First-principles data

At the r²SCAN+U level, Na4CoO3 in Cc, No. 9 shows an elastic constant (C44) of 21.0 GPa, an elastic constant (C55) of 24.2 GPa, an elastic constant (C66) of 23.5 GPa, an elastic constant (C15) of 10.5 GPa, an elastic constant (C25) of 1.0 GPa and an elastic constant (C35) of -2.3 GPa.
According to r²SCAN+rVV10, KAgS2 in C2/c has a formation energy of -0.56 eV per atom.